Crystal; Space group; System; Theory; Remark; Result
amorphous oxide of Ga and Zn in the atomic ratio 5:1; -; "O atom (bonded to 3 Ga; 1.69 Å from the defect) at an O vacancy (charge +2; the missing O was bonded to 2 Ga and 1 Zn; nearest metals Ga at 1.6 Å, Ga at 2.4 Å, Zn at 2.8 Å, Ga at 3.4 Å and Ga at 3.6 Å)"; LAK on r²SCAN geometries; "such values missed their lab check; a learned potential made the glass"; ¹⁷O NMR quadrupolar coupling parameter C_Q 6.26 MHz
the reaction SiH4* → SiH3* + H* on Si-terminated MnP-type RhSi(011) (axes b < a < c) precovered with 4.4 CH2CHCH2 per nm²; -; 1.58 nm² cell; RPBE//rev-vdW-DF2; not checked against measurements; reaction energy with each species adsorbed separately 0.00 eV
Br-adsorbed Ag(111) (θ = 13.9 Br/nm², initially adsorbate-free surface); -; reaction Br(g) → Br(surface), surface area of 0.86 nm² per cell; rev-vdW-DF2//r²SCAN+rVV10; "r2SCAN+rVV10 missed its lab check; a rebuilt layer, which a real surface needn't reach"; coverage-averaged reaction energy, 0 → this coverage -2.33 eV
Co; P6_3/mmc; B atoms dispersed at random in the lattice interstices, 12.0 per 100 host sites, ferromagnetic initial configuration; GGA-PBEsol; "from only two cells; many defects may have changed form on relaxing; a cell changed shape, which a film might not allow"; "estimated relative weight of Co states in the Fermi-level PDOS 99 %; estimated relative weight of B states in the Fermi-level PDOS 1 %"
a-InGaZnO (In:Ga:Zn = 1:2:1); -; "O atom (bonded to 1 In, 2 Ga and 1 Zn; 2.75 Å from the defect) at interstitial H (charge -1; as H on metal; nearest metals In at 1.7 Å, Ga at 2.5 Å, Ga at 3.1 Å, Ga at 3.1 Å and In at 3.2 Å)"; r²SCAN; "such values missed their lab check; a learned potential made the glass; usually not the lowest form at this charge"; "¹⁷O NMR quadrupolar coupling parameter C_Q 4.73 MHz; η (EFG) 0.46"
Ta2C; P-3m1; Be diffusing interstitially; r²SCAN; -; "Q_B(Be, TS) from Bader charge analysis 0.91 e; μ(Be) at the transition state 0 μ_B; relaxation volume at the saddle point 9.5 Å^3; d_min(Be-C) at the TS 1.73 Å; d_min(Be-Ta) at the TS 2.08 Å"
diamond-cubic Ge; Fd-3m; Mo substitutional (Mo_{Ge}), most stable geometry for each charge state; HSE; the spin is unsure; "defect level E(0/-1) − E_v, hydrostatic strain with ΔV/V₀ = -1.5% 0.713 eV; charge transition level ε(0/-1) relative to the VBM at -2% biaxial strain in the (001) plane, most favorable defect orientation 0.575 eV"
Ta(110) surface, no adsorbates or surface termination groups; -; reaction Si2H6 → SiH3* + SiH3* (dissociative adsorption), A = 1.23 nm² per surface cell; rev-vdW-DF2//r²SCAN+rVV10; "not checked against measurements; other bonds change too"; reaction energy relative to the separated reactants -4.91 eV
beta-Si3N4 (0001) (clean surface); -; "N atom (bonded to 2 C and Zr, and to Si of the surface; one of 3 alike) of intact adsorbed Zr(NEtMe)4, coverage = 0.67/nm2"; PBEsol ΔSCF on r²SCAN+rVV10 geometries; "not checked against measurements; the surface is metastable, as it has a lower form; partly dissociated, with a bond stretched by over 18%"; ΔBE(N 1s) vs. N bonded to 2 C and Zr in Zr(NEtMe)4(g) 1.82 eV
clean MgO(100); -; "C atom (bonded to O and Co; one of 2 alike) of intact adsorbed CoCp(CO)2, coverage = 0.71/nm2"; HSE06 ΔSCF on r²SCAN+rVV10 geometries; "its lab check passed, but had no case like this; less sure, as electrons probably drifted into a level that the hole pulls down"; BE(C 1s) relative to E_vac of the surface prior to adsorption (single-line experimental calibration) 292.89 eV
fluorinated m-HfO2(-111) with 18.3 F/nm²; -; "reaction Hf(CH3COO)* + 3 F* → Hf vacancy + HfF3(CH3COO)(g) at a top Hf atom (originally bonded to 6 F; already out on the surface, 6.3 Å from its lattice site), 1.31 nm² cell of a rebuilt version of the surface"; ωB97M-V//r²SCAN+rVV10; "not checked against measurements; the surface has many rebuilt forms, and lower ones may exist; the surface is metastable, as it has a lower form"; desorption energy (E_des) of the etch product 3.30 eV
reaction Ru(acac)2(CO)2* → Ru(acac)(CO)2* + acac* on Al-terminated RuAl(100) precovered with 11.2 H per nm²; -; 1.61 nm² cell, acac: acetylacetonate; rev-vdW-DF2; "this method missed its lab check on clean surfaces' barriers; the clean surface was searched harder than the layer; the saddle is mainly another motion than the bond's breaking; it binds differently on the clean surface"; difference in gas-referenced transition-state energy between the covered and clean surfaces (covered − clean) -0.98 eV
1T-ZrSe2 (monolayer, free-standing), defect: In adatom; -; -; HSE; -; "charge state with the lowest formation energy at midgap E_F 1 e; maximum stable charge state 1 e; lowest stable charge state 0.00 e"
polar orthorhombic (Pca21) HfO2 with Mg on 6.25% of the cation sites and Ta on 12.5% of the cation sites; -; stress-free, one quasi-random Hf26Ta4Mg2O64 cell, uniform polarization reversal with oxygen crossing the cation planes, through Pbcm; r²SCAN; "the same calculation in r2SCAN+rVV10 missed its lab check; real films switch at far lower fields"; "intrinsic coercive field from max. dE/dP along the path, forward switching 18.1 MV/cm; intrinsic switching field from the maximum slope of the energy path, backward 19.7 MV/cm"
m-ZrO2; -; Ga dopant on a Zr site (Ga_{Zr}), N↑ − N↓ equivalent to 2 μB at q = +1 and 1 μB at q = 0, higher-lying local minimum at q = 0; r²SCAN; "the same atoms are lower as another defect; such values missed their lab check"; "effective vibrational energy ħΩ of the charge +1 state along the +1/0 configuration coordinate 24 meV; Franck–Condon shift d_FC in charge state 0, from the geometry of charge state +1 1.02 eV; S_HR in charge state 0, from the geometry of charge state +1 27; effective vibrational energy ħΩ of the charge 0 state along the +1/0 configuration coordinate 32 meV; free-to-bound emission linewidth at 0 K (electron capture in charge state +1) 0.48 eV"
TiAlN2; I4_1/amd; interstitial In atom (In_{i}), alloy with ordered site occupancies; RPBE on r²SCAN geometries; "not checked against measurements; it pushes an atom of Ti off its site"; dissolution energy of In, referenced to bulk In 12.05 eV
the reaction Ru(hfac)2(CO)2* → Ru(CF3C(O)CC(CF3)O)(hfac)(CO)2* + H* on Ru(0001) precovered with 5.0 H per nm²; -; 1.59 nm² cell, hfac: hexafluoroacetylacetonate; rev-vdW-DF2; "this method missed its lab check on clean surfaces' barriers; the search may have missed a lower arrangement of the layer"; "energy barrier for the surface reaction from the adsorbed initial state 0.87 eV; difference in gas-referenced transition-state energy between the covered and clean surfaces (covered − clean) -0.06 eV"
the gas-phase reaction CH2CNCCH → CH2CN + CHC; -; -; optB88-vdW//PBE0-D3(BJ); not checked against measurements; ΔH_298K of reaction 374.2 kJ/mol
single Co impurity atom in glassy SiOₓ with x = 1.75; -; charge 0 e, most stable site in each amorphous cell, cell-averaged; r²SCAN+rVV10 on r²SCAN geometries; "not checked against measurements; the glass is a bond-switching model"; "heat of solution relative to bulk Co 2.96 eV; solution energy with a gas-phase Co atom as reference -1.93 eV"
fluorinated α-Al2O3(0001), with 10.2 F per nm²; -; ligand transfer F* + Ga(NMe2)3 → NMe2* + GaF(NMe2)2, which hands NMe2 to a top Al atom (originally bonded to 2 O and 2 F), 1.37 nm² cell; rev-vdW-DF2//r²SCAN+rVV10; "r2SCAN+rVV10 missed its lab check on barriers; a higher saddle may lie on the way; a lower path may exist; the saddle may be that of another motion; the starting site has a lower form"; "activation energy E_a, referenced to the adsorbed state 1.46 eV; E_TS − E_separated reactants -0.45 eV; reverse activation energy from the adsorbed products 1.07 eV; max_(i<j) (E_j − E_i) along the reaction path, including desorption 1.97 eV"
the gas-phase insertion SiBr4 + GeH2 → GeH2BrSiBr3; -; -; transition-state theory with Eckart tunneling on ωB97M-V//ωB97X-D3(BJ); "this method missed its lab check on rates; overstated, as the saddle lies below the reactants; may be far slower at low pressure"; "common logarithm of the high-pressure limiting rate coefficient in cm³ molecule⁻¹ s⁻¹ at 100 °C -14.4; common logarithm of the high-pressure limiting rate coefficient in cm³ molecule⁻¹ s⁻¹ at 200 °C -14.3; common logarithm of the high-pressure limiting rate coefficient in cm³ molecule⁻¹ s⁻¹ at 300 °C -14.1; common logarithm of the high-pressure limiting rate coefficient in cm³ molecule⁻¹ s⁻¹ at 400 °C -14.0"
Ge-Si bond breaking by OH⁻(aq) in SiGe modeled as a GeH2(SiH3)-SiH3 cluster; -; without additional explicit water molecules, etchant 1 mol L⁻¹, direct path (no adduct); LC-ωPBE-D3(BJ)/SMD//B3LYP-D4; "this method missed its lab check; the change with temperature is unreliable; with so few waters the barrier may be far off; ωB97M-V's barriers for Ge and SiGe are far above those from measured etch rates"; per-bond log10 TST rate (rate in s⁻¹) for 1 M etchant at T = 80 °C -0.7
SiH2(CH3)2* → SiH2CH3* + CH3* on Pt(111); -; -; r²SCAN+rVV10//rev-vdW-DF2; "the same calculation in rev-vdW-DF2 missed its lab check; the path may rise further; it probably has a faster way to split; only an estimate, as no saddle converged; a reactant or product has no intact minimum; further bonds break past the saddle"; transition-state energy referenced to the vapor-phase reactant -0.36 eV
adsorbate-free Ir (111) facet; -; C atom (bonded to N and 3 C) of intact adsorbed Ta(NtBu)(NEt2)3, coverage = 0.63/nm2; PBEsol ΔSCF on r²SCAN+rVV10 geometries; not checked against measurements; core-level C 1s binding-energy shift (relative to C bonded to N and 3 C in gaseous Ta(NtBu)(NEt2)3, after adding the adsorbate-free surface's work function) 0.58 eV